DFT results

Formula, Symmetry, System, Functional, Remark, Result
Ag2Al3, "R-3m, No. 166", "neutral Ag vacancy, 35-site supercell", OFR2, -, density of states within about 0.4 eV of the Fermi level 0.322 states/eV per atom
TiTa2, "I4/mmm, No. 139", -, OFR2, -, density of states within about 0.4 eV of the Fermi level 1.621 states/eV per atom
Mg2NiSi, P63/mmc, "(10-10) surface, 3.5 Å film", HSE12s, -, density of states within about 0.4 eV of the Fermi level 0.365 states/eV per atom
MnFe5Ge3, "P-31m, No. 162", "Ti atom occupying a Mn lattice site (8-fold site), site fraction 1/4", PBEsol, doubtful, density of states within about 0.4 eV of the Fermi level 0.862 states/eV per atom; spin polarisation near the Fermi level 4.49 %; net spin moment of the cell 25.81 μB; largest spin moment on one atom 2.637 μB
Ag3SiTe4, I-42m, "As substituting for Si, 1 in 5", PBEsol, -, density of states within about 0.4 eV of the Fermi level 0.471 states/eV per atom
LiSnS2, R-3m, "neutral Li interstitial, 28-atom cell", LDA, "doubtful: the cells may differ in a second way, such as a distortion that only some of them made, so their differences needn't come from the stated change", density of states within about 0.4 eV of the Fermi level 0.190 states/eV per atom
TaW3Se6Te2, "Pmm2, No. 25", "Ga atom occupying a W lattice site (site 2 of 3), site fraction 1/6", rVV10, -, density of states within about 0.4 eV of the Fermi level 0.524 states/eV per atom
Mn2Fe4CoNi4Pd, "Pmm2, No. 25", -, HSE03, -, density of states within about 0.4 eV of the Fermi level 0.393 states/eV per atom; spin polarisation near the Fermi level -45.08 %; largest spin moment on one atom 3.959 μB
Zr3W3Al2C4, P-3m1, "V substituting for Zr (6-fold site), 1 in 12", r2SCAN+SOC, -, density of states within about 0.4 eV of the Fermi level 0.366 states/eV per atom
ordered Ti0.5Zr0.5Se0.5Te1.5, "P1, No. 1", -, HSE06+D3(BJ), -, density of states within about 0.4 eV of the Fermi level 0.204 states/eV per atom
ordered MoSe1.5Te0.5, "Pm, No. 6", "neutral Se vacancy (site 1 of 3), 24-site supercell", LDA, -, density of states within about 0.4 eV of the Fermi level 0.409 states/eV per atom
karelianite (V2O3), -, "Ag atom occupying a vanadium lattice site, site fraction 1/16", r2SCAN, -, density of states within about 0.4 eV of the Fermi level 0.413 states/eV per atom; spin polarisation near the Fermi level 99.53 %; net spin moment of the cell 28 μB; largest spin moment on one atom 1.699 μB
BaRh2Zn, "R-3m, No. 166", "Ag atom occupying a Rh lattice site, with 6.25% silver", HSE06, -, density of states within about 0.4 eV of the Fermi level 0.311 states/eV per atom
AgCu5, "Cmmm, No. 65", "Mn atom occupying a Cu lattice site (site 2 of 3), site fraction 1/30", PBEsol, -, density of states within about 0.4 eV of the Fermi level 0.326 states/eV per atom; spin polarisation near the Fermi level -9.71 %; net spin moment of the cell 4.229 μB; largest spin moment on one atom 3.674 μB
LaY5AsP5, "P1, No. 1", -, PBEsol, -, density of states within about 0.4 eV of the Fermi level 0.142 states/eV per atom; energy of mixing from LaY5As6 and LaY5P6 in the C2/m structure 2.113 meV/atom
TiTa3Mo4, "P4/mmm, No. 123", "Zr atom occupying a Ta lattice site (site 2 of 3), site fraction 1/12", PBEsol, -, density of states within about 0.4 eV of the Fermi level 1.028 states/eV per atom
CuGePSe, "R3m, No. 160", "neutral P on the Se site, 28-site supercell", PBEsol, -, density of states within about 0.4 eV of the Fermi level 0.235 states/eV per atom
HfPt9Zn2, "P4/mmm, No. 123", -, HSEsol, -, density of states within about 0.4 eV of the Fermi level 0.531 states/eV per atom
A15 Nb3Pt, -, "Si atom occupying a Pt lattice site, site fraction 1/8", HSE06, -, density of states within about 0.4 eV of the Fermi level 0.674 states/eV per atom
La8RuIrPt2, "P2/m, No. 10", "Ag atom occupying a Pt lattice site, site fraction 1/8", rev-vdW-DF2, -, density of states within about 0.4 eV of the Fermi level 0.990 states/eV per atom
Mg4Zn3, "R-3, No. 148", "neutral B interstitial, 28-site supercell", PBEsol, -, density of states within about 0.4 eV of the Fermi level 0.323 states/eV per atom
RuPdGa2, "Fm-3m, No. 225", "neutral Ga on the Ru site, 32-site supercell", LDA, -, density of states within about 0.4 eV of the Fermi level 0.459 states/eV per atom
Zr4NbAu3, P4/mmm, "Pd substituting for Au (8-fold site), 1 in 12", r2SCAN-L, -, density of states within about 0.4 eV of the Fermi level 1.127 states/eV per atom
NbTi2Sn2S10, "C2/m, No. 12", -, r2SCAN+SOC, -, density of states within about 0.4 eV of the Fermi level 0.222 states/eV per atom